* ABW-type ZnCsPO4 in P21/c: HSE06 calculated band gap 5.98 eV
* MgSc2SnO6 in R3: HSE06 calculated band gap 5.57 eV